Simulation summary

| compound | space group | case | functional | remark | result |
|---|---|---|---|---|---|
| Li₃Cu₅ | P3m1 | - | PET-OMat-S (machine-learned potential) | without LO-TO splitting | ω_max(Γ) 402 1/cm |
| A7 Sb | - | (0001)-plane biaxial strain: -1.2% | PBE+D3 | - | lowest zone-centre optic mode frequency (negative when imaginary) 110.2 1/cm |
| HfWCSi | R3m | -1% uniaxial strain along [1-100] | GGA-PBEsol | - | density of states within about 0.2 eV of the Fermi energy 0.434 states/eV per atom; ⟨v_F⟩ 3.942 10⁵ m/s; energy relative to the unstrained structure 0.911 meV atom⁻¹; stress along the uniaxial loading direction (positive for tension) -1.874 GPa |
| MoRuN₂ | P3m1 | - | PET-OMAD-S (machine-learned potential) | - | mean atomic volume 9.9 Å³/atom |